Compound & System & Method & Remark & Cu 2p3/2 binding energy (referenced to the Fermi level, calibrated to one measured line) [eV] & ΔEB(Cu 2p3/2) relative to the substrate line [eV] \\
\hline
clean Cu(111) & surface Cu atom (bonded to 9 Cu, and to I of the adsorbate; level with the adsorbate-free surface's top heavy atom; one of 11 alike) beside reacted GeI4 (split into GeI (on Cu) and 3 × I (on Cu)), adsorbed at an areal density of 1.14/nm² & RPBE ΔSCF on r2SCAN+rVV10 geometries & its lab check passed, but had no case like this; other products may be lower & 932.72 & -0.09 \\